Crystal	Case	Method	Remark	Result
4-layer stack of BN in Ab Bc Cb Bc stacking	sites labeled bottom to top, uppercase for anions and lowercase for cations	DFT-LDA	not checked against measurements	energy of the valence band top measured from the vacuum level above -5.986 eV; CBM energy referenced to the top-surface vacuum level -2.013 eV
bilayer of α-In2Se3-type Ga2S3 (fourfold side down) in AbBcA CaAbC stacking	sites labeled bottom to top, uppercase for anions and lowercase for cations	DFT-LDA	not checked against measurements	energy of the valence band top measured from the vacuum level above -6.927 eV; CBM energy referenced to the top-surface vacuum level -6.710 eV
0°-aligned MoSe2/MoSe2 bilayer (bottom layer AbA, top layer BcB)	sites labeled bottom to top, uppercase for anions and lowercase for cations	rev-vdW-DF2 with spin-orbit coupling	not checked against measurements	energy of the valence band top at the Gamma point measured from the vacuum level above -5.364 eV; layer 1 character of the valence-band maximum (bottom layer = 1) 47 %; layer 2 character of the valence-band maximum (bottom layer = 1) 53 %; E_CBM at wave vector 0.56 × ΓK w.r.t. the vacuum above the top surface -4.205 eV; share of the CBM partial charge density in layer 1 from the bottom 59 %; share of the CBM partial charge density in layer 2 from the bottom 41 %
an α-In2Se3-type monolayer of In2S3	at -2% biaxial strain, relaxed from a polar start, fourfold metal below and sixfold above	r2SCAN meta-GGA	not checked against measurements; another form is lower than the polar one	energy of the valence band top measured from the vacuum level above -7.309 eV; CBM energy referenced to the top-surface vacuum level -5.635 eV